1. gaseous Ti(NMe2)3(O2CH)⁺, doublet, cation of: tris(dimethylamido)(formato)titanium: ωB97X-D3(BJ) highest dimethylamido-group spin population (Hirshfeld) 0.91, Hirshfeld spin population on the formato ligand 0.00